the gas-phase dissociation CHCl=CHCl → CHClCCl + H, parent molecule: (Z)-1,2-dichloroethylene
functional: ωB97M-V//ωB97X-D3(BJ)
remark: not checked against measurements
bond dissociation energy at 0 K: 4.68 eV

gaseous Ge(OH)(dmamp), name: (1-dimethylamino-2-methyl-2-propoxo)(hydroxo)germanium
functional: ωB97M-V without VV10//ωB97X-D3(BJ)
remark: not checked against measurements
mean static electronic polarizability: 18.1 Å³

B3 AlP, O substitutional on P (OP), 1E20 defects/cm3 of charge -1, O relaxes away from the ideal site, no phonon scattering by carriers, single-mode RTA, 300 K
functional: r²SCAN + T-matrix and Boltzmann transport
remark: this method missed its lab check on dopants that give free carriers; the defect's scattering is probably a little low
phonon frequency (below which 50% of the heat is carried): 2.2 THz
phonon mean free path (below which 50% of the heat is carried): 330 nm

the reaction cyclo[C(CHC)CCHCHCH]* → cyclo[CCCHCHCH]* + CHC* on Al-terminated RuAl(100)
functional: harmonic transition-state theory on optB88-vdW//rev-vdW-DF2
remark: the same calculation in rev-vdW-DF2 missed its lab check on barriers
log10 of the forward rate constant in s⁻¹ (200 °C): -0.7
log10 of the forward rate constant in s⁻¹ (300 °C): 1.8
log10 of the forward rate constant in s⁻¹ (400 °C): 3.5
log10 of the backward rate constant in s⁻¹ (300 °C, per site at unit coverages): 2.0

pair of neutral Br and Sr atoms in vacuum, lowest-lying state found, central collision (b = 0), energy in the centre-of-mass frame
functional: scalar-relativistic CCSD(T)
remark: not checked against measurements
distance of closest approach (at 1 eV): 2.039 Å
distance of closest approach (at 3 eV): 1.950 Å
distance of closest approach (at 10 eV): 1.757 Å
distance of closest approach (at 30 eV): 1.495 Å
distance of closest approach (at 100 eV): 1.159 Å
distance of closest approach (at 300 eV): 0.876 Å

H-terminated Si(100)-(2×1) (one H per dimer atom) after addition of 5.1 HCl per nm², recoil ejection of SiCl3 from the surface, single trajectory, recoil energy 4.402 eV, whole SiCl3 group kicked along the outward surface normal, 1 Si–Si bond to the surface, group's Si atom 1.07 Å below the topmost atom, 1.18 nm² cell, 0 K
functional: r²SCAN molecular dynamics
greatest force pulling the SiCl3 back: 2.15 eV/Å
rise of the SiCl3 at the greatest force: 1.45 Å
angle of its flight from the normal (as the SiCl3 comes clear): 19 degrees
kinetic energy of its lateral motion (as the SiCl3 comes clear): 0.02 eV
kinetic energy of its rotation and vibration (as the SiCl3 comes clear): 0.05 eV
kinetic energy of the slab (as the SiCl3 comes clear): 0.94 eV

reaction Rh(acac)(CO)2* + O* → Rh(CH3C(O)CHC(CH2)O)(CO)2* + OH* on Rh(111), acac: acetylacetonate
functional: RPBE//rev-vdW-DF2
remark: this method puts whole depositions too far uphill
reaction energy (each species adsorbed separately): -0.01 eV

HfO2 in P21/c, baddeleyite-type, a < b < c setting, β = 100°, relaxed (pure) shear on the (011)[100] slip system
functional: RPBE
true shear stress (at 9.2% shear strain): 6.33 GPa
true shear stress (at 9.6% shear strain): 6.16 GPa